Task: estimate the HSE06 result for N_O-Mg_Al in theta-aluminium oxide (lowest formation energy configuration for each q) (remark: the pair may not be bound; the supercell may bias an open shell's anisotropy; a charge isn't stable at this strain; not checked against measurements).
Answer: transition level above the valence band top at -2% biaxial strain in the (001) plane (0/-1) 1.603 eV

Q: What does HSE06 give for Sc_Hf-C_O in baddeleyite-type hafnium dioxide (lowest formation energy configuration for each q) (remark: the supercell may bias an open shell's anisotropy; its two charges lie on unlike sites or axes; it may have changed its form; not checked against measurements)?
A: The transition level above the valence band top at -2% biaxial strain in the (001) plane (+3/+2) is 2.992 eV.

Q: What does HSE06 give for Hᵢ-Sr_Zr in monoclinic zirconium oxide (P2₁/c) (lowest formation energy configuration for each q) (remark: the pair may not be bound; it may have changed its form; not checked against measurements)?
A: The transition level above the valence band top at -2% biaxial strain in the (001) plane (-1/-3) is 4.361 eV.